- amorphous InGaO_x (In/Ga = 1/2), O atom (bonded to 2 In and 1 Ga; 3.47 Å from the defect) at an O vacancy (charge 0; the missing O was bonded to 2 In and 1 Ga; nearest metals Ga at 1.6 Å, In at 1.7 Å, In at 2.7 Å, In at 2.9 Å and Ga at 3.4 Å): DFT-r2SCAN (remark: not checked against measurements; a learned potential made the glass; with the core hole its sign may differ) O 1s XPS binding energy shift (initial-state approximation) referenced to the mean of all O sites in the defect-free film 0.04 eV, initial-state ΔBE(O 1s) vs. the same atom without the defect -0.23 eV
- amorphous Ga-Zn oxide (Ga:Zn = 1:1), O atom (bonded to 1 Ga and 3 Zn; 3.28 Å from the defect) at an O vacancy holding one H (charge +1; as H on metal; the missing O was bonded to 1 Ga and 2 Zn; nearest metals Zn at 1.7 Å, Zn at 2.0 Å, Ga at 2.9 Å, Ga at 3.0 Å and Ga at 3.4 Å): DFT-r2SCAN (remark: not checked against measurements; a learned potential made the glass; without the cell's charged background, about 0.2 eV higher per unit of positive charge; with the core hole its sign may differ) O 1s XPS binding energy shift (initial-state approximation) referenced to the mean of all O sites in the defect-free film 0.09 eV, initial-state ΔBE(O 1s) vs. the same atom without the defect 0.14 eV
- a-In–Ga–Zn–O with cation ratio In:Ga:Zn = 3:1:1, O atom (bonded to 1 In and 2 Ga; 2.83 Å from the defect) at an O vacancy (charge +2; the missing O was bonded to 2 In and 1 Ga; nearest metals Ga at 1.8 Å, In at 2.0 Å, In at 2.5 Å, In at 3.4 Å and Zn at 3.5 Å): DFT-r2SCAN (remark: not checked against measurements; a learned potential made the glass; includes a lasting rearrangement of the glass; without the cell's charged background, about 0.2 eV higher per unit of positive charge; with the core hole its sign may differ) O 1s XPS binding energy shift (initial-state approximation) referenced to the mean of all O sites in the defect-free film 0.13 eV, initial-state ΔBE(O 1s) vs. the same atom without the defect 0.47 eV
- amorphous GaZnO_x (Ga/Zn = 5/1), O atom (bonded to 2 Ga; to 2 Ga and 1 Zn without the defect; 1.68 Å from the defect) at interstitial H (charge -1; as a hydroxyl; nearest metals Zn at 2.2 Å, Ga at 2.6 Å, Ga at 2.7 Å, Ga at 2.8 Å and Ga at 2.9 Å): DFT-r2SCAN (remark: not checked against measurements; a learned potential made the glass; metals trap two of the electrons; includes a lasting rearrangement of the glass; without the cell's charged background, about 0.2 eV higher per unit of positive charge; with the core hole its sign may differ) O 1s XPS binding energy shift (initial-state approximation) referenced to the mean of all O sites in the defect-free film -0.44 eV, initial-state ΔBE(O 1s) vs. the same atom without the defect -0.70 eV
- a-InGaZnO4 model prepared by cooling at 3 K/ps, O atom (neighbours Zn at 1.92 Å (which has 4 O), In at 2.07 Å (4 O), In at 2.12 Å (6 O), Zn at 2.16 Å (3 O); 2.67 Å from the defect) at an O vacancy with one H 2.2 Å away (charge -1; as H on metal; the missing O was bonded to 1 In, 1 Ga and 2 Zn; the metals nearest to the vacant site are Ga at 1.7 Å, Zn at 1.8 Å, Zn at 2.3 Å, In at 2.4 Å and Zn at 2.9 Å): DFT-r2SCAN (remark: not checked against measurements; a learned potential made the glass; metals trap two of the electrons, and in HSE06 such forms are almost never as stable as charge +1; without the cell's charged background, about 0.2 eV higher per unit of positive charge; with the core hole its sign may differ) O 1s XPS binding energy shift (initial-state approximation) referenced to the mean of all O sites in the defect-free film 0.17 eV, initial-state ΔBE(O 1s) vs. the same atom without the defect 0.64 eV
- amorphous In-Ga-Zn oxide (In:Ga:Zn = 1:3:6), O atom (bonded to 1 In, 2 Ga and 1 Zn; 2.99 Å from the defect) at an O vacancy with one H 2.9 Å away (charge -1; as H on metal; the missing O was bonded to 1 Ga and 2 Zn; the metals nearest to the vacant site are Ga at 1.5 Å, Zn at 1.7 Å, Zn at 1.8 Å, Zn at 2.7 Å and Ga at 3.3 Å): DFT-r2SCAN (remark: not checked against measurements; a learned potential made the glass; metals trap two of the electrons, and in HSE06 such forms are almost never as stable as charge +1; without the cell's charged background, about 0.2 eV higher per unit of positive charge; with the core hole its sign may differ) O 1s XPS binding energy shift (initial-state approximation) referenced to the mean of all O sites in the defect-free film 0.14 eV, initial-state ΔBE(O 1s) vs. the same atom without the defect -0.17 eV
- amorphous In-Ga oxide (In:Ga = 1:5), O atom (bonded to 3 Ga; 3.68 Å from the defect) at interstitial H (charge -1; as a hydroxyl; nearest metals Ga at 2.3 Å, Ga at 2.6 Å, In at 2.7 Å, Ga at 2.8 Å and Ga at 3.1 Å): DFT-r2SCAN (remark: not checked against measurements; a learned potential made the glass; metals trap two of the electrons, and in HSE06 such forms are almost never as stable as charge +1; without the cell's charged background, about 0.2 eV higher per unit of positive charge; with the core hole its sign may differ) O 1s XPS binding energy shift (initial-state approximation) referenced to the mean of all O sites in the defect-free film -0.02 eV, initial-state ΔBE(O 1s) vs. the same atom without the defect -0.08 eV
- a-In–Ga–Zn–O with cation ratio In:Ga:Zn = 1:4:1, O atom (bonded to 3 Ga; 2.63 Å from the defect) at an O vacancy holding two H (charge +2; as one H on metal and a hydroxyl; the missing O was bonded to 2 Ga and 1 Zn; nearest metals Ga at 1.9 Å, Ga at 2.2 Å, Zn at 2.6 Å, Ga at 3.0 Å and Ga at 3.6 Å): DFT-r2SCAN (remark: not checked against measurements; a learned potential made the glass; without the cell's charged background, about 0.2 eV higher per unit of positive charge; with the core hole its sign may differ) O 1s XPS binding energy shift (initial-state approximation) referenced to the mean of all O sites in the defect-free film 0.40 eV, initial-state ΔBE(O 1s) vs. the same atom without the defect 0.53 eV
- Ga2O3 (amorphous), O atom (bonded to 3 Ga; 2.51 Å from the defect) at interstitial H (charge -1; as H on metal; nearest metals Ga at 1.6 Å, Ga at 1.8 Å, Ga at 2.8 Å, Ga at 2.9 Å and Ga at 3.0 Å): DFT-r2SCAN (remark: not checked against measurements; a learned potential made the glass; usually not the lowest form at this charge; without the cell's charged background, about 0.2 eV higher per unit of positive charge; with the core hole its sign may differ) O 1s XPS binding energy shift (initial-state approximation) referenced to the mean of all O sites in the defect-free film 0.63 eV, initial-state ΔBE(O 1s) vs. the same atom without the defect 0.17 eV
- amorphous In-Ga oxide (In:Ga = 2:1), O atom (bonded to 2 In and 2 Ga; to 1 In and 2 Ga without the defect; 3.30 Å from the defect) at an O vacancy with one H 2.8 Å away (charge -1; as H on metal; the missing O was bonded to 2 In and 2 Ga; the metals nearest to the vacant site are In at 1.8 Å, Ga at 1.9 Å, In at 2.2 Å, Ga at 2.5 Å and Ga at 3.6 Å): DFT-r2SCAN (remark: not checked against measurements; a learned potential made the glass; metals trap two of the electrons, and in HSE06 such forms are almost never as stable as charge +1; includes a lasting rearrangement of the glass; without the cell's charged background, about 0.2 eV higher per unit of positive charge; with the core hole its sign may differ) O 1s XPS binding energy shift (initial-state approximation) referenced to the mean of all O sites in the defect-free film -0.15 eV, initial-state ΔBE(O 1s) vs. the same atom without the defect -0.11 eV
- amorphous GaZnO_x (Ga/Zn = 1/2), O atom (bonded to 1 Ga and 3 Zn; to 1 Ga and 2 Zn without the defect; 3.88 Å from the defect) at interstitial H (charge +1; as a hydroxyl; nearest metals Zn at 2.3 Å, Zn at 2.5 Å, Ga at 2.6 Å, Zn at 2.8 Å and Zn at 2.9 Å): DFT-r2SCAN (remark: not checked against measurements; a learned potential made the glass; without the cell's charged background, about 0.2 eV higher per unit of positive charge; with the core hole its sign may differ) O 1s XPS binding energy shift (initial-state approximation) referenced to the mean of all O sites in the defect-free film 0.04 eV, initial-state ΔBE(O 1s) vs. the same atom without the defect 0.60 eV
- a-In–Ga–Zn–O with cation ratio In:Ga:Zn = 5:1:6, O atom (bonded to 4 In; 3.09 Å from the defect) at an O vacancy holding one H (charge +1; as H on metal; the missing O was bonded to 2 In and 2 Zn; nearest metals Zn at 1.7 Å, In at 2.0 Å, In at 2.6 Å, Zn at 2.8 Å and Zn at 3.0 Å): DFT-r2SCAN (remark: not checked against measurements; a learned potential made the glass; without the cell's charged background, about 0.2 eV higher per unit of positive charge; with the core hole its sign may differ) O 1s XPS binding energy shift (initial-state approximation) referenced to the mean of all O sites in the defect-free film -0.14 eV, initial-state ΔBE(O 1s) vs. the same atom without the defect 0.07 eV